Q: What does SevenNet-0 (machine-learned potential) give for HfTiNbPd (space group P4mm, no. 99) (remark: doubtful: it relaxed to a cell whose proportions differ from the given one's by over 8%)?
A: The bulk elastic modulus is 152 GPa.

Task: estimate the HSE06+D3(BJ) result for Zr2TiSSe5 (space group Cm, no. 8).
Answer: formation energy per atom -1.50 eV/atom

Q: What does PET-OMat-S (machine-learned potential) give for La2AuAg3 (space group Pmm2, no. 25) (pressurized to 2 GPa) (remark: without LO-TO splitting)?
A: The highest optical phonon frequency at Γ is 162 cm⁻¹.

Task: estimate the PET-OMat-S+D3(BJ) (machine-learned potential) result for ordered SrSe0.8Te0.2 (space group Immm, no. 71) (at the lattice parameters of Ba5Se4Te).
Answer: lowest q = 0 optical phonon frequency ν_opt (minus sign if imaginary) 43.25 cm⁻¹

Task: estimate the DFT (PBEsol) result for GaAlN2 (space group I-42d) (+1.6% biaxial strain in the (100) plane).
Answer: average volume per atom 11.1 A^3/atom

Task: estimate the r2SCAN meta-GGA result for ordered In0.5Ga0.25Al0.25P0.75As0.25 (space group Cm, no. 8) (at the lattice parameters of In2GaAlP3Sb) (remark: without LO-TO splitting).
Answer: highest optical phonon frequency at Γ 362 cm⁻¹

Task: estimate the r2SCAN meta-GGA result for ordered Mg0.5Hg0.5SnAs1.5P0.5 (space group P1, no. 1) ((001)-plane biaxial strain: +2.25%).
Answer: calculated lowest direct bandgap 0.162 eV

Q: What does DFT (PBEsol) give for ordered Cd0.2Zn0.8Te (space group Imm2, no. 44)?
A: The bulk elastic modulus is 48 GPa.